{"compound": "interface model of orthorhombic Hf0.5Zr0.5O2(100) on a-SiO2", "system": "O atom (bonded to 2 Hf at 2.06 to 2.36 Å and 2 Zr at 2.14 to 2.28 Å; 2.4 Å from the defect's centre; 5.4 Å into the orthorhombic Hf0.5Zr0.5O2 from the interface) at an O vacancy (charge +1; spin moment 1 μB; 4.5 Å into the orthorhombic Hf0.5Zr0.5O2 from the interface) in a stack", "method": "HSE06 ΔSCF", "remark": "atoms' shifts narrowly missed their lab check; one small model of the interface; the alloy is an ordered stand-in; the mean of any spin-split line", "core-level O 1s binding-energy shift (relative to the same atom without the defect) [eV]": 0.24}
{"compound": "pristine Re(0001)", "system": "ordered monolayer of the phosphonic acid C12H27O3P (R-PO(OH)2 → RPO3H* + ½ H2, R = dodecyl), 4.36 molecules/nm², 2 per cell", "method": "rev-vdW-DF2", "remark": "not checked against measurements", "reaction energy per molecule (from the uncoated surface and the gas, negative if favourable) [eV]": -3.25, "reaction energy per area (from the uncoated surface and the gas, negative if favourable) [eV/nm²]": -14.2, "work function of the uncoated surface [eV]": 5.29}
{"compound": "C", "space_group": "Fd-3m", "system": "Zr on C's site, charge +1, spin 1/2, about Cs symmetry, nucleus: C with 3 C at 1.46 to 1.53 Å and 1 Zr at 1.90 Å, with the most spin, mean of 2 alike", "method": "DD-PBE0 on HSE06 geometries", "isotropic ¹³C hyperfine coupling a [MHz]": 30.1, "axial ¹³C hyperfine coupling b (A∥ = a + 2b) [MHz]": 30.7, "net spin on the atom (in its Voronoi cell) [electrons]": 0.239}
{"compound": "SiH2I2* ⟶ SiH2I* + I* on a 5.9 nm⁻² I-precovered, Si-terminated Mo3Si(110) surface", "system": "slab area 1.35 × 10⁻¹⁴ cm² per cell", "method": "RPBE//rev-vdW-DF2", "remark": "not checked against measurements", "reaction energy (each species adsorbed separately) [eV]": 2.38}
{"compound": "Se2W", "system": "Se knock-on, 2H phase, W coordination 3, 150 atoms, 0 K, r2SCAN+rVV10 a and c, Miller-Bravais recoil direction [-1 0.04 0.96 0.42], 4° from the nearest bond, impact parameter 0.2 Å relative to the W atom 2.5 Å ahead, one trajectory, recoil energy 35.7 eV", "method": "HSE06 on r2SCAN geometries", "remark": "not checked against measurements", "potential energy over the perfect crystal's (at the trajectory's highest frame) [eV]": 28.36}
{"compound": "the aqueous cleavage of the Si-N bond of SiF3-NHSiF3 (a cluster model of silicon nitride) by F⁻", "system": "3 further explicit waters, etchant at 1 mol/L, associative path", "method": "ωB97M-V/SMD//B3LYP-D4", "remark": "this method missed its lab check", "electronic energy of the first transition state relative to the separated reactants (Si-F forms) [kJ/mol]": -40.3, "electronic energy of the first intermediate relative to the separated reactants (adduct) [kJ/mol]": -128.8, "electronic energy of the second transition state relative to the separated reactants (Si-O forms) [kJ/mol]": -109.5, "electronic energy of the second intermediate relative to the separated reactants (adduct) [kJ/mol]": -124.2, "electronic energy of the third transition state relative to the separated reactants (3 H transfers) [kJ/mol]": -75.4, "electronic energy of the third intermediate relative to the separated reactants (adduct) [kJ/mol]": -134.7}
{"compound": "exit-channel complex of the gas-phase HfH2(CH3O)2 + SiH4 → HfH3(CH3O) + SiH3OCH3 ligand exchange", "system": "singlet state", "method": "ωB97M-V//ωB97X-D3(BJ)", "remark": "not checked against measurements", "enthalpy at 298 K relative to the separated reactants [kJ/mol]": 35.1}
{"compound": "reaction Ir(C2H4)2(Cp)* → Ir(C2H4)2* + (Cp)* on Ir(211) precovered with 7.7 O per nm²", "system": "slab area 1.82 × 10⁻¹⁴ cm² per cell", "method": "RPBE//rev-vdW-DF2", "remark": "the barrier may be too high, as the path starts above the reactants' lowest state; a lower path may have been missed; any barrier to entering the layer is left out; DFT didn't follow the whole path", "energy of the transition state relative to the gas-phase reactant [eV]": 1.55}
{"compound": "amorphous In-Ga-Zn-O (In:Ga:Zn = 1:3:6)", "system": "O atom (bonded to 1 Ga and 2 Zn; 2.89 Å from the defect) at interstitial H (charge -1; as H on metal; nearest metals Zn at 1.6 Å, Zn at 1.7 Å, Zn at 2.9 Å, Zn at 3.1 Å and Zn at 3.2 Å)", "method": "LAK on r2SCAN geometries", "remark": "such values missed their lab check; a learned potential made the glass; usually not the lowest form at this charge; includes a lasting rearrangement of the glass", "quadrupole coupling C_Q of ¹⁷O [MHz]": 4.11}
{"compound": "amorphous Ga-Zn mixed oxide with a molar Ga-to-Zn ratio of 1:5", "system": "O atom (bonded to 4 Zn; to 5 Zn without the defect; 3.05 Å from the defect) at interstitial H (charge -1; as a hydroxyl; nearest metals Zn at 2.4 Å, Zn at 2.6 Å, Zn at 2.7 Å, Zn at 2.7 Å and Zn at 2.7 Å)", "method": "DFT (r2SCAN)", "remark": "such values missed their lab check; a learned potential made the glass; metals trap two of the electrons, and in HSE06 such forms are almost never as stable as charge +1; includes a lasting rearrangement of the glass", "quadrupole coupling C_Q of ¹⁷O [MHz]": 2.73, "field-gradient asymmetry η": 0.82}
{"compound": "diffusion of the pair of substitutional Mo and a vacancy on Al sites along the (211) twin boundary in θ-CuAl2", "method": "RPBE", "remark": "not checked against measurements; a lower path may exist", "migration barrier (along [01-1]) [eV]": 1.32, "migration barrier (in the plane, perpendicular to [01-1]) [eV]": 1.32, "migration barrier in the easiest direction minus the bulk's [eV]": 0.12, "migration barrier in the easiest direction minus the bulk's, plus the segregation energy [eV]": -0.66}
{"compound": "As dangling bond (backed by one Al, one Ga and one In) with added NH2 near the interface of Al2O3 on As-terminated In0.5Ga0.5As(001)", "system": "in the In0.5Ga0.5As layer, 0.8 Å from its lower arsenic-terminated (001) boundary with Al2O3 (interface 2)", "method": "DFT (r2SCAN)", "remark": "one site in one model; the defect moves or rebonds away from this site; the site was built around H, so may be tight; a lower structure may be missing; the passivant also bonds to other atoms; not checked against measurements", "passivation reaction energy (negative if exothermic) exchanging atoms with N2 molecules and H2 molecules (Fermi level at mid-gap of In0.5Ga0.5As) [eV]": -1.30, "passivation reaction energy (negative if exothermic) from NH3, releasing 1/2 H2 (Fermi level at mid-gap of In0.5Ga0.5As) [eV]": -0.31}
{"compound": "an O vacancy near the interface of amorphous HfO2 on monolayer WS2", "system": "4.3 Å into the amorphous HfO2 from interface 2, at a site bonded to 4 Hf", "method": "HSE06+D3(BJ)", "remark": "one site in one model; this method missed its lab check", "isotropic Hf-177 hyperfine coupling of the atom with the most spin (charge state +1) [MHz]": 117.4}
{"compound": "pristine Ru(0001)", "system": "C atom (bonded to 3 H and C, and to Ru of the surface) of intact adsorbed Mo(NtBu)2(NMe2)2, adsorbate coverage of 0.63 per nm²", "method": "r2SCAN+rVV10", "remark": "partly dissociated, with a bond stretched by over 18%", "shortest bond length C-H [Å]": 1.09, "longest bond length C-H [Å]": 1.13, "bond length C-C [Å]": 1.52, "bond length C-Ru (to the surface) [Å]": 2.59, "height above the adsorbate-free surface's top heavy atom [Å]": 2.6}
{"compound": "3C-SiC", "space_group": "F-43m", "system": "Cu on Si's site, net spin 2 μB at charge +1 and 3 μB at charge 0", "method": "DD-r2SCAN", "remark": "the spin is unsure", "mass-weighted displacement ΔQ between the charge states (+1/0) [amu^½ Å]": 0.57, "largest displacement of an atom between the charge states (+1/0) [Å]": 0.03}
{"compound": "amorphous Ga-Zn mixed oxide with a molar Ga-to-Zn ratio of 1:1", "system": "O atom (bonded to 1 Ga and 2 Zn; 3.44 Å from the defect) at an O vacancy with one H 3.9 Å away (charge -1; as H on metal; the missing O was bonded to 3 Ga; the metals nearest to the vacant site are Ga at 1.3 Å, Ga at 1.5 Å, Zn at 1.8 Å, Zn at 3.2 Å and Zn at 3.3 Å)", "method": "HSE06 on r2SCAN geometries", "remark": "such values missed their lab check; a learned potential made the glass; metals trap two of the electrons", "quadrupole coupling C_Q of ¹⁷O [MHz]": 5.17}